Simulation summary

Calculations on missing O atom near the interface of amorphous Al2O3 with amorphous InGaZn4O7 (distance to interface 2 = 6.7 Å, in a-InGaZn4O7, nearest neighbors 1 × Ga, 1 × In, 1 × Zn) with HSE06 (remark: one site in one model; this method missed its lab check) yield a one third of the trace of the 115In hyperfine tensor A, atom with the most spin, charge state +1 of 4821.1 MHz.

With HSE06, we obtain for missing O atom near the interface of amorphous HfO2 with amorphous InGa3Zn2O8 (4.0 Å deep in the a-InGa3Zn2O8 layer measured from interface 2, bonded to 1 Ga and 3 In) (remark: one site in one model; the defect moves or rebonds away from this site; this method missed its lab check) a one third of the trace of the 115In hyperfine tensor A, atom with the most spin, charge state +1 of 4372.2 MHz.

Calculations on missing O atom near the interface of amorphous HfO2 with amorphous InGaZnO4 (4.1 Å deep in the a-InGaZnO4 layer measured from interface 2, bonded to 1 Ga and 3 In) with HSE06 (remark: one site in one model; this method missed its lab check) yield a one third of the trace of the 115In hyperfine tensor A, atom with the most spin, charge state +1 of 2121.5 MHz.

Calculations on defect complex of an oxygen vacancy and an added hydrogen atom near the a-HfO2/a-InGaZn4O7 heterointerface (0.9 Å from interface 2 on the amorphous InGaZn4O7 side) with HSE06 (remark: one site in one model; the passivant doesn't stay bonded at the defect; this method missed its lab check) yield a one third of the trace of the 115In hyperfine tensor A, atom with the most spin, charge state +2 of 4550.5 MHz.

With HSE06, we obtain for a V_O–H complex near the a-Al2O3/bixbyite In2O3(001) interface (0.1 Å from interface 1 on the amorphous Al2O3 side) (remark: one site in one model; the passivant doesn't stay bonded at the defect; this method missed its lab check) a one third of the trace of the 115In hyperfine tensor A, atom with the most spin, charge state +2 of 3861.3 MHz.

With HSE06, we obtain for an O vacancy near the interface of amorphous Al2O3 on amorphous In3GaZn2O8 (0.1 Å into the amorphous In3GaZn2O8 from interface 1, at a site bonded to 1 Al + 1 Ga + 1 In) (remark: one site in one model; this method missed its lab check) a one third of the trace of the 115In hyperfine tensor A, atom with the most spin, charge state +1 of 7331.4 MHz.

With HSE06, we obtain for an O vacancy decorated with 2 H near the interface of amorphous SiO2 on amorphous InGaZnO4 (model no. 2) (1.3 Å from interface 2 on the amorphous InGaZnO4 side) (remark: one site in one model; the passivant doesn't stay bonded at the defect; this method missed its lab check) a one third of the trace of the 115In hyperfine tensor A, atom with the most spin, charge state +1 of 8917.5 MHz.

Calculations on an O vacancy near the interface of Al2O3 on cation-terminated In0.5Ga0.5As(001) (0.8 Å into the amorphous Al2O3 from interface 2, the lower cation-terminated (001) face of In0.5Ga0.5As against Al2O3, at a site bonded to 1 Al + 1 Ga + 1 In) with HSE06 (remark: one site in one model; this method missed its lab check) yield a one third of the trace of the 115In hyperfine tensor A, atom with the most spin, charge state -1 of -51.7 MHz.

With HSE06, we obtain for P_In near the HfO2/In-terminated InP(001) interface (3.6 Å into the InP from interface 1, the upper cation-terminated (001) face of InP against HfO2, at a site bonded to 4 P) (remark: one site in one model; its depth differs with its charge; this method missed its lab check) a one third of the trace of the 115In hyperfine tensor A, atom with the most spin, charge state +1 of 3601.5 MHz.